Al$_2$AsGa$_2$N$_2$P [P2, #3] | DFT (PBE) | theoretical bandgap energy 0.00 eV
Pb$_5$S$_4$Se [R$\bar{3}$m, #166] | DFT (PBE) (remark: doubtful) | electron band mass 0.13 m_0
SnSiGe4N8 [Pm] | DFT (PBEsol) | average distance from Sn to its 4 nearest neighbors 1.990 angstrom | average distance from Si to its 4 nearest neighbors 1.788 angstrom
HfS$_2$Se$_2$Sn [P3m1, #156], neutral tin antisite on the selenium site (next to 3 Sn), 24-atom host supercell, chemical potentials taken from the elemental phases | rSCAN (remark: doubtful: it includes the strain energy of another functional's geometry) | E$_f$ 1.83 eV
rock-salt sodium chloride [Fm$\bar{3}$m, #225], (110) slab, film 10.0 angstroms in thickness | HSE06@PBE | theoretical direct band gap 5.522 eV [experiment: bulk NaCl (NaCl structure, Fm-3m): band gap 8.6 eV]
InAl2GaO6 [R3], neutral Al vacancy (site 2 of 2), 40-atom cell | r2SCAN meta-GGA | average outward relaxation of the first-neighbor shell around the defect 0.204 angstrom | maximum host-atom displacement Δr$_{max}$ 0.444 angstrom
rhombohedral germanium telluride, (11$\bar{2}$0) slab, film 4.2 angstroms in thickness | HSE06@PBE | theoretical direct band gap 1.149 eV
arsenic, free-standing 2D crystal | HSEsol (remark: doubtful: the cell's symmetry or starting geometry may have kept it from a lower structure) | electron affinity (EA) 3.69 eV
HfO$_8$Zr$_3$ [Pmm2, #25], neutral zirconium vacancy (site 2 of 2), 24-atom host supercell, chemical potentials taken from the elemental phases | MACE-MPA-0 (machine-learned potential) | E$_f$ 15.16 eV
S$_3$SeZn$_4$ [Pmm2, #25] | r2SCAN meta-GGA | E$_{form}$ -0.94 eV atom⁻¹
Si$_2$Zr$_3$ [P4/mbm, #127], (100) slab, film 7.1 angstroms in thickness | DFT (PBE) | workfunction 3.56 eV
SrCaBr4 [R-3m] | DFT (PBE) | electron band mass 0.31 m_0
CN$_4$Ti$_5$ [R$\bar{3}$m, #166] | DFT-LDA | density of states within about 0.4 eV of the Fermi energy 0.360 states/eV per atom
polar orthorhombic zirconium dioxide, (100) slab, film 7.9 angstroms in thickness | DFT (PBE) (remark: doubtful: it includes the strain energy of another functional's geometry) | surface energy per unit area 1.07 J/m^2 [experiment: ZrO2 (monoclinic, P21/c): mean surface energy 3.4 J/m² (surface enthalpy, anhydrous surface, averaged over facets, calorimetry on nanoparticles)]
CdMgSe$_2$ [Pmc2$_1$, #26] | PET-OMat-S (machine-learned potential) | bulk modulus B$_0$ 44 GPa
Ba$_2$NbO$_6$Sc [P4/mmm, #123] | DFT (PBE) | mean atomic volume 14.4 Å³/atom
Sn3S4Se2 [P-3m1] | DFT-LDA | theoretical largest eigenvalue gap in the neighborhood of the Fermi level 0.635 eV | theoretical HOMO-LUMO energy gap ΔE$_{HL}$ 0.635 eV
In$_2$PSb [R$\bar{3}$m, #166] | DFT (PBE) | E$_{form}$ 0.01 eV atom⁻¹
Ge$_3$Si$_5$Ti$_8$ [P2/m, #10], neutral germanium vacancy (site 1 of 2), 32-atom host supercell, chemical potentials taken from the elemental phases | DFT (PBE) (remark: doubtful: it includes the strain energy of another functional's geometry) | E$_f$ 1.69 eV
body-centered cubic molybdenum, (111) slab, film 12.8 angstroms in thickness | DFT (PBE) | density of states within about 0.2 eV of the Fermi energy 0.850 states/eV per atom
beta-Ge3N4 [P63/m], (0001) surface, 4.6 Å film | DFT (PBE) (remark: doubtful: it includes the strain energy of another functional's geometry) | surface energy per unit area 2.02 J/m^2
O$_4$SiSn [Cmmm, #65], (010) slab, film 9.7 angstroms in thickness | LAK (remark: doubtful: it includes the strain energy of another functional's geometry) | surface energy per unit area 1.55 J/m^2
AsGa$_3$P$_2$ [Imm2, #44], (100) slab, film 5.8 angstroms in thickness | DFT (PBEsol) | average nearest-neighbor distance 2.356 angstrom | film thickness measured between the outermost atomic centers 4.462 angstrom | closest atom–atom distance 2.323 angstrom
4Hb-tantalum diselenide [P6$_3$/mmc, #194], free-standing 2D crystal, 2 monolayers | r2SCAN meta-GGA (remark: doubtful) | workfunction 5.54 eV